{"formula": "(111)-oriented VZn3 surface", "sg": "Pm-3m", "case": "4.3 Å thin film", "xc": "DFT (PBEsol)", "work function Φ [eV]": 4.39}
{"formula": "(11-20)-oriented Sn2GeSeTe2 surface", "sg": "P3m1", "case": "6.4 Å thin film", "xc": "DFT (PBEsol)", "electron affinity χ [eV]": 4.22}
{"formula": "(11-20)-oriented CuPt-type Ga2AsSb surface", "case": "4.2 Å thin film", "xc": "PET-MAD-S 1.6 (machine-learned potential)", "surface energy γ [J m-2]": 0.48}
{"formula": "(001)-oriented SiGe surface", "sg": "C2/c", "case": "H-capped slab of thickness 7.2 Å", "xc": "DFT (PBEsol)", "excess energy per unit surface area vs. the bulk and free H2 molecules [J m-2]": 0.262}